Calculated properties

MgTaNi2 [P4/mmm, no. 123], Nb_Ta defect, 1 in 8 | r²SCAN | lattice constant a: 3.082 Å | lattice constant c: 6.240 Å | mean distance from the doped site to its 8 nearest neighbours: 2.556 Å | change in volume per atom: 0.086 %
MnCuGa [P-62m, no. 189], Cd_Ga defect, 1 in 9 | GGA-PBEsol | lattice constant a: 7.018 Å | lattice constant c: 2.733 Å | mean distance from the doped site to its 12 nearest neighbours: 2.700 Å | change in volume per atom: 1.947 %
Ag2Sn [C2/m, no. 12], As_Sn defect, 1 in 12 | r²SCAN | lattice constant a: 9.807 Å | lattice constant b: 4.239 Å | lattice constant c: 5.948 Å | mean distance from the doped site to its 12 nearest neighbours: 3.041 Å | change in volume per atom: -0.632 %
ScIn2Al2N5 [Imm2, no. 44] | r²SCAN | lattice constant a: 3.322 Å | lattice constant b: 17.10 Å | lattice constant c: 4.602 Å
Sc3GaO [P63/mmc, no. 194] | r²SCAN | lattice constant a: 6.126 Å | lattice constant c: 5.100 Å | density: 4.420 g/cm³ | mean distance to the nearest neighbour: 2.371 Å | shortest distance between two atoms: 2.198 Å
ZrRh5In4 [P4/mmm, no. 123] | r²SCAN | lattice constant a: 3.275 Å | lattice constant c: 15.61 Å | density: 10.57 g/cm³ | mean distance to the nearest neighbour: 2.781 Å | shortest distance between two atoms: 2.774 Å
Y2AuIn8 [Cmmm, no. 65], Zr_Y defect, 1 in 6 | GGA-PBEsol | lattice constant a: 6.567 Å | lattice constant b: 6.578 Å | lattice constant c: 11.98 Å | mean distance from the doped site to its 13 nearest neighbours: 3.243 Å | change in volume per atom: -0.989 %
CaBiBS4 [C2/m, no. 12] | HSE06+D3 | lattice constant a: 12.98 Å | lattice constant b: 6.126 Å | lattice constant c: 8.602 Å | density: 3.941 g/cm³ | mean distance to the nearest neighbour: 2.143 Å | β of the conventional cell: 107.0 °
Ba3In2O6 [I4/mmm, no. 139], Lu_Ba defect (8-fold site), 1 in 9 | r²SCAN | lattice constant a: 4.206 Å | lattice constant c: 21.00 Å | mean distance from the doped site to its 8 nearest neighbours: 2.458 Å | change in volume per atom: -3.108 %
Ca6As3O2 [Fmmm, no. 69], Sb_As defect (8-fold site), 1 in 9 | r²SCAN | lattice constant a: 6.497 Å | lattice constant b: 6.498 Å | lattice constant c: 23.73 Å | mean distance from the doped site to its 8 nearest neighbours: 3.122 Å | change in volume per atom: 1.686 %
nickel tungsten oxide (NiWO4) [P2/c, no. 13], Ce_W defect, 1 in 4 | GGA-PBEsol (remark: not the ground state) | lattice constant a: 4.557 Å | lattice constant b: 5.523 Å | lattice constant c: 5.068 Å | mean distance from the doped site to its 6 nearest neighbours: 2.231 Å | change in volume per atom: 2.206 %
Mg2Ir5CuB2 [P4/mbm, no. 127] | r²SCAN | lattice constant a: 9.345 Å | lattice constant c: 2.914 Å
Co7Cu [Fm-3m, no. 225], Au_Cu defect, 1 in 4 | GGA-PBEsol | lattice constant a: 6.997 Å | mean distance from the doped site to its 12 nearest neighbours: 2.533 Å | change in volume per atom: 1.809 %
zinc-blende scandium(III) nitride | HSE06 | lattice constant a: 4.864 Å | density: 3.404 g/cm³ | mean distance to the nearest neighbour: 2.106 Å | mean distance from Sc to its 4 nearest neighbours: 2.106 Å [measured: ScN (cubic, Fm-3m): density = 4.21 g/cm³ (theoretical density)]
NbMo2CrN4 [P3m1, no. 156], Nb-site vanadium, 1 in 4 | r²SCAN | lattice constant a: 2.813 Å | lattice constant c: 11.17 Å | mean distance from the doped site to its 6 nearest neighbours: 2.182 Å | change in volume per atom: -1.273 %
Zr2PdAl3 [P63/mmc], Li substituting for Pd, 1 in 6 | r²SCAN | lattice constant a: 5.360 Å | lattice constant c: 8.360 Å | mean distance from the doped site to its 6 nearest neighbours: 2.641 Å | change in volume per atom: 0.320 %